First-principles data

With PBEsol, with faces that a learned potential relaxed and DFT didn't, we obtain for tetragonal CuNiY2C2 (I4/mmm, #139) (face: (0 0 1)) a 5 nm particle formation energy from slabs optimized with a machine learning potential rather than DFT of -0.009 eV per atom.
Calculations on trigonal Si15BC16 (P3m1, #156) with r2SCANh yield an average volume per atom of 10 A^3/atom.
Calculations on tetragonal garnet CaGeO3 with r2SCAN yield a shear modulus μ of 67 GPa and a Young's modulus (Y) of 172 GPa. In experiments on CaGeO3 (perovskite, Pnma), the shear modulus is 109 GPa (isotropic aggregate).
With r2SCAN, we obtain for Mn7Ni5Al4 (P-43m) a B_0 of 125 GPa.
With r2SCAN, we obtain for a (110) slab of orthorhombic Ni3Ge2Si (Pmmn, #59) a H adsorption energy (r2SCAN) of 0.07 eV, an O adsorption energy (r2SCAN) of 0.15 eV and a difference in adsorption energies (H minus O) at the r²SCAN level of -0.08 eV.
Calculations on orthorhombic Fe10Mo2Nd (Immm, #71) with r2SCAN yield a ρ of 8.21 g/cc, an energy above the convex hull of competing phases of 98 meV per atom and a DOS at the Fermi level of 0.68 per eV per atom. In the lab, Fe10Mo2Nd (ThMn12 type, I4/mmm) shows a density of 8.3607 g/cm³ (theoretical density from lattice constants).
With r2SCAN, we obtain for tetragonal Pt2Sm5Sb (I4/mcm, #140) an E_form of -1.1 eV per atom.
With r2SCAN+rVV10, we obtain for monoclinic AlIn2As3 (Cc, #9) a shear modulus μ of 33 GPa and a Young's modulus (Y) of 86 GPa.